First-principles data

When BaSrAl2F10 (space group Imm2) is calculated with r2SCAN, the mean electron mass is 0.56 electron masses.